| compound | space group | case | lab value | functional | remark | result |
|---|---|---|---|---|---|---|
| CdSr3Ge4Si | Cm | - | - | PET-MAD-S 1.6 (machine-learned potential) | - | bulk modulus 47 GPa |
| 2H-AlP | - | tin at the aluminum position (Sn_{Al}), 5.56% Sn doping | - | DFT-PBEsol | - | unit cell dimension a 3.891 Å; unit-cell edge length c 6.342 Å; average of the 4 shortest interatomic distances from the doping site 2.546 Å; change in average atomic volume 1.247 % |
| Ni20B6Sn3 | Fm-3m | - | - | DFT (LDA) | doubtful: the moment doesn't fit the electron count, so bands are partly filled on this k-mesh | calculated E_LUMO − E_HOMO 0.000 eV |
| Cu2La(11-20) | P6/mmm | film thickness 10.7 Å | - | DFT-PBEsol | - | mean NN distance 2.634 Å; slab thickness d between the centres of the outermost atoms 8.437 Å; shortest interatomic distance d_min 2.421 Å |
| AlScO3 | R32 | lead at the aluminum position (Pb_{Al}), substituted fraction x = 1/8 | - | DFT-PBEsol | - | ΔE_sub 6.52 eV |
| AlGaSc2O6 | R3 | hafnium at the scandium position (Hf_{Sc}) (site 1 of 2), substituted fraction x = 1/8 | - | DFT-PBE | doubtful: the moment doesn't fit the electron count, so bands are partly filled on this k-mesh | net spin magnetization integrated over the cell 0.509 μB; highest spin magnetic moment among all atomic sites 0.048 μB |
| Bi2Au(111) | Fm-3m | film thickness 8.2 Å | - | r2SCAN+D4 | - | vacuum work function 4.08 eV |
| AuAl2 | I4/mcm | neutral antisite aluminum on the gold sublattice (Al_{Au}), 24-atom cell, Au-rich growth conditions | - | PBE+D3 | doubtful: it includes the strain energy of another functional's geometry | ΔEf 0.82 eV |
| Bi2Sb2SeTe5 | Pm | two-dimensional crystal, 3 ML | - | PBE+D3(BJ) | - | hole effective mass mh* harmonically averaged over directions 0.753 m₀ |
| wurtzite MgO(10-10) | P63mc | film thickness 11.5 Å | MgO (Fm-3m): electron affinity 1 eV | TPSS | - | E_vac − E_CBM 2.43 eV |
| Hf3Se5Te | - | two-dimensional crystal | - | DFT-r2SCAN | - | E_vac − E_CBM 4.87 eV |
| Ni2Ge(001) | Pnma | film thickness 10.9 Å | - | DFT-PBE | - | surface energy σ 1.54 J/m2 |
| PdKCsCl4 | Imma | - | - | PET-OMAD-S (machine-learned potential) | - | cell volume per atom 32.4 Å3/atom |
| MnFe | Pm-3m | (110) surface, 11.6 Å film | - | DFT (LDA) | doubtful | mean NN distance 2.335 Å; slab thickness d between the centres of the outermost atoms 10.04 Å; shortest interatomic distance d_min 2.257 Å |
| ZrHfN2(110) | P4/mmm | film thickness 4.6 Å | - | DFT-PBE | - | surface energy σ 1.46 J/m2 |
| MoWN2 | Pmm2 | - | - | DFT-PBEsol | - | near-Fermi-level density of states (DOS, window half-width ≈ 0.4 eV) 0.518 states/eV per atom |
| Te5Se(100) | C2 | film thickness 5.9 Å | - | r2SCAN+rVV10 | doubtful: the cell's symmetry or starting geometry may have kept it from a lower structure | VBM depth below vacuum 5.69 eV |
| SnSi2Ge3(010) | Imm2 | H-capped slab of thickness 6.1 Å | - | DFT-PBEsol | - | surface energy referenced to the bulk and molecular H2 0.247 J/m2 |
| AlInGa2S6 | R3 | - | - | PET-OMat-S (machine-learned potential) | - | cell volume per atom 19.5 Å3/atom |
| AlInAsP | Cm | - | - | GW (G₀W₀@PBE) | - | calculated electronic band gap 1.77 eV |
| GaAlNP | P3m1 | (11-20) surface, 10.6 Å film | - | DFT-HSE06 | - | E_vac − E_CBM 4.29 eV |
| InAl5P3As3 | Cm | - | - | DFT-PBEsol | doubtful: it includes the strain energy of another functional's geometry | mixing energy relative to In2PAs and Al2PAs in the Cm structure 7.017 meV atom⁻¹ |
| CoCuSr4N4(100) | C2/m | film thickness 6.2 Å | - | DFT-r2SCAN | - | calculated minimum direct band gap 0.212 eV |
| Ga4P3N | P-43m | - | - | DFT-PBEsol | - | cell volume per atom 17.6 Å3/atom |
| AlTi3N4(11-20) | P3m1 | film thickness 8.0 Å | - | DFT-r2SCAN | doubtful: the cell isn't fully relaxed | vacuum work function 3.42 eV |
| ZrHfGe2O8 | I-4 | antimony at the germanium position (Sb_{Ge}) (site 2 of 2), substituted fraction x = 1/4 | - | DFT-PBE | - | unit cell dimension a 4.998 Å; unit-cell edge length c 10.67 Å; average of the 4 shortest interatomic distances from the doping site 2.027 Å; change in average atomic volume 3.954 % |
| Ga4CaBaP4(11-20) | P-3m1 | film thickness 3.9 Å | - | DFT-PBE | - | VBM depth below vacuum 3.34 eV |
| Cs2RbI3 | I4/mmm | (110) surface, 3.8 Å film | - | HSE06@PBE | - | calculated minimum direct band gap 4.718 eV |
| SnGeSe2 | Pmc21 | - | - | rev-vdW-DF2 | - | unit cell dimension a 4.029 Å; lattice parameter b 4.449 Å; unit-cell edge length c 11.30 Å; ρ 5.727 g/cm3; mean NN distance 2.637 Å; average spacing between adjacent layers 5.649 Å |
| α-SnO | P4/nmm | sheet, 1 layer | SnO (P4/nmm): electron affinity 3.8 eV (printed film about 4 nm thick, UPS) | r2SCAN+rVV10 | - | E_vac − E_CBM 2.45 eV |
| Zn3CdMgS5(11-20) | R3m | film thickness 5.8 Å | - | DFT (LDA) | - | surface energy σ 0.62 J/m2 |
| AlGaPAs(11-20) | P3m1 | film thickness 5.9 Å | - | DFT-r2SCAN | - | surface energy σ 0.83 J/m2 |